Calculated properties

compound, symmetry, case, functional, remark, energy of formation [eV]
ordered TiW₀.₅Mo₀.₅S₄, "Pmm2, no. 25", "neutral Mo(Ti) defect (site 1 of 2), 24-atom cell, chemical potentials of the pure elements", r²SCAN+D3(BJ), -, 0.83
Ba₄SbSe₂Br, "I4/mmm, no. 139", "neutral V(Br) defect, 32-atom cell, chemical potentials of the pure elements", r²SCAN, doubtful: it includes the strain energy of another functional's geometry, 4.47
magnesium hafnium nitride MgHf₄N₅, "I4/m, no. 87", "neutral Hᵢ defect, 30-atom cell, chemical potentials of the pure elements", HSE06, doubtful: it includes the strain energy of another functional's geometry, 1.62
Ag2CuAl, P2/m, "neutral Cu vacancy, 32-atom cell, from the pure elements", HSE06, doubtful: it includes the strain energy of another functional's geometry, 0.69
Ti-Ir-Zn-Ga compound TiIr₄Zn₂Ga, "P4/mmm, no. 123", "neutral V(Ti) defect, 32-atom cell, chemical potentials of the pure elements", SG4, doubtful: it includes the strain energy of another functional's geometry, 5.50
tin lead sulfide SnPbS₂, "Pmmm, no. 47", "neutral Sn(Pb) defect (site 1 of 2), 24-atom cell, chemical potentials of the pure elements", WC, doubtful: it includes the strain energy of another functional's geometry, 0.24
scandium sulfide Sc₄S₃, "Cmmm, no. 65", "neutral V(Sc) defect (4-fold site), Sc-rich environment, 28 atoms per supercell", optB88-vdW, doubtful: it includes the strain energy of another functional's geometry, 1.83
Cs₂PtCl₂Br₂, "Pmm2, no. 25", "neutral V(Br) defect, 28-atom cell, chemical potentials of the pure elements", HSE06, -, 2.55
lanthanum manganese ruthenium phosphide LaMnRuP₂, "I4̄m2, no. 119", "neutral V(La) defect, 25-atom cell, chemical potentials of the pure elements", SevenNet-l3i5 (machine-learned potential), -, 3.13
YSc2GaN4, R3m, "neutral Y-on-Ga antisite (site 2 of 2), 48-atom cell, from the pure elements", PET-OMAD-S (machine-learned potential), -, -2.78
Zr-Ru-Au compound ZrRuAu₂, "P4/mmm, no. 123", "neutral Nᵢ defect, 32-atom cell, chemical potentials of the pure elements", AM05, doubtful: it includes the strain energy of another functional's geometry, 0.57
Li₅PS, "P4/mmm, no. 123", "neutral V(P) defect, 56-atom cell, chemical potentials of the pure elements", r²SCAN, -, 4.93
Zn-Al compound Zn₄Al₃, "P6₃/m, no. 176", "neutral Zn(Al) defect, Al-rich environment, 28 atoms per supercell", PET-MAD-S 1.6 (machine-learned potential), -, -0.15
Ti-Nb-Ru compound TiNbRu₂, "P4/mmm, no. 123", "neutral V(Nb) defect, 32-atom cell, chemical potentials of the pure elements", r²SCAN, -, 1.25
barium aluminum germanide Ba₂Al₇Ge, "P4̄m2, no. 115", "neutral V(Ge) defect, 40-atom cell, chemical potentials of the pure elements", PBEsol, -, 1.30
potassium barium tantalum oxide KBaTa₂O₆, "Fm3̄m, no. 225", "neutral Kᵢ defect, 30-atom cell, chemical potentials of the pure elements", r²SCAN+SOC, doubtful: it includes the strain energy of another functional's geometry, 6.18
Zr₇TaC₄N₄, "Pm, no. 6", "neutral V(N) defect (site 3 of 4), 32-atom cell, chemical potentials of the pure elements", PBEsol, -, 2.49
Rh-Ga compound Rh₃Ga₄, "R3̄m, no. 166", "neutral V(Rh) defect (14-fold site), Rh-rich environment, 28 atoms per supercell", mBEEF, doubtful: it includes the strain energy of another functional's geometry, 1.58
Cd2SnS2Se, P3m1, "neutral S-on-Sn antisite, 24-atom cell, from the pure elements", PET-OMat-S+D3(BJ) (machine-learned potential), -, 1.72
BaMg₄GeSi₂, "P4/mmm, no. 123", "neutral V(Ba) defect, 32-atom cell, chemical potentials of the pure elements", mBEEF, doubtful: it includes the strain energy of another functional's geometry, 3.14
titanium vanadium tungsten silicide TiV₂WSi₈, "P2, no. 3", "neutral v(Si) defect (site 1 of 8), 36-atom cell, chemical potentials of the pure elements", r²SCAN+SOC, -, 1.53
titanium rhodium phosphide TiRhP, "P31m, no. 157", "neutral V(Ti) defect, 27-atom cell, chemical potentials of the pure elements", PET-MAD-S 1.6 (machine-learned potential), -, 2.47
NbW₃S₆Se₂, "P6̄m2, no. 187", "neutral V(W) defect (site 2 of 2), 36-atom cell, chemical potentials of the pure elements", SevenNet-l3i5 (machine-learned potential), doubtful: it includes the strain energy of another functional's geometry, 4.65
titanium hafnium niobium carbide TiHf₄NbC₆, "P3m1, no. 156", "neutral Cᵢ defect, 48-atom cell, chemical potentials of the pure elements", AM05, doubtful: it includes the strain energy of another functional's geometry, 2.40
HgZn2SSe2, P3m1, "neutral S-on-Se antisite (next to 3 Hg and 1 Zn), 24-atom cell, from the pure elements", r²SCAN, -, -0.19
TiTa2Nb5, I4/mmm, "neutral Nb vacancy (next to 8 Nb), 32-atom cell, from the pure elements", r²SCAN+rVV10+SOC, doubtful: it includes the strain energy of another functional's geometry, 3.08
ordered In₀.₂₅Al₀.₇₅As₀.₅Sb₀.₅, "Cmm2, no. 35", "neutral V(In) defect, 32-atom cell, chemical potentials of the pure elements", r²SCAN, -, 3.02
In2GaTe2Se, I4mm, "neutral Te vacancy (next to 1 Ga and 5 In), 30-atom cell, from the pure elements", PET-OMAD-S (machine-learned potential), -, 1.15
CsCdZn3As3, Pmm2, "neutral Zn interstitial, 32-atom cell, from the pure elements", r²SCAN+rVV10, -, 2.08
TiNb15, Pm-3m, "neutral Nb vacancy (site 3 of 4), 32-atom cell, Ti-rich", AM05, doubtful: it includes the strain energy of another functional's geometry, 2.88
ordered Mg₀.₇₅Cd₀.₂₅Se, "P4̄3m, no. 215", "neutral V(Cd) defect, 32-atom cell, chemical potentials of the pure elements", SevenNet-l3i5 (machine-learned potential), -, 3.23
Ca-Cu-Bi compound CaCuBi, "P31m, no. 157", "neutral V(Ca) defect, 27-atom cell, chemical potentials of the pure elements", r²SCAN+SOC, doubtful: it includes the strain energy of another functional's geometry, 2.18